We ran HSE06 on magnesium substituting for hafnium near the interface of amorphous HfO2 on amorphous SiO2 (z = 0.2 Å into a-SiO2 (z = 0 at interface 2), bonding neighbors: 7 O) (remark: one site in one model) and found that its net spin moment (charge state -2) is 0.00 μB, its length of the Mg atom's shortest bond, to O (charge state -2) is 1.912 Å and its intrinsic atomic orbital (IAO) charge of the Mg atom (charge state -2) is 1.66 e. We ran RPBE ΔSCF on r²SCAN+rVV10 geometries on a surface Co atom (bonded to 9 Co, and to Cl and Al of the adsorbate; level with the adsorbate-free surface's top heavy atom) beside intact adsorbed AlMe2Cl on bare Co(0001) (coverage 1.19 per nm²) (remark: its lab check passed, but had no case like this; partly dissociated, with a bond stretched by over 18%; at best metastable, as a reacted form is lower; about the mean of a spin-split line) and found that its core-level Co 2p3/2 binding-energy shift (relative to the substrate's own line) is -0.15 eV. When a surface Al atom (bonded to 3 N; 2.0 Å below the adsorbate-free surface's top heavy atom) beside intact adsorbed HNMe2 on AlN(0001), with three F for every four top Al atoms (coverage 1.00 per nm²) is calculated with PBEsol ΔSCF on r²SCAN+rVV10 geometries (remark: its lab check passed, but had no case like this; the slab has an unscreened polarization field; the slab's own field lowers the top's lines by roughly 0.55 eV against the substrate's; its calibration, in a metal, may not carry over; a bond of the surface opens), the core-level Al 2p3/2 binding energy (from the vacuum level of the adsorbate-free surface, calibrated to one measured line) is 80.48 eV. When an O atom (bonded to 1 In, 1 Ga and 2 Zn; to 1 In, 1 Ga and 1 Zn without the defect; 2.94 Å from the defect) at an O vacancy with one H 2.2 Å away (charge -1; as H on metal; the missing O was bonded to 2 In and 2 Ga; the metals nearest to the vacant site are In at 1.5 Å, Zn at 1.7 Å, In at 2.3 Å, Ga at 2.8 Å and Ga at 3.7 Å) in amorphous mixed oxide of indium, gallium and zinc in the atomic proportions 4:2:3 is calculated with r2SCAN (remark: such values missed their lab check; a learned potential made the glass; metals trap two of the electrons, and in HSE06 such forms are almost never as stable as charge +1), the quadrupole coupling C_Q of ¹⁷O is 3.31 MHz and the field-gradient asymmetry η is 0.55.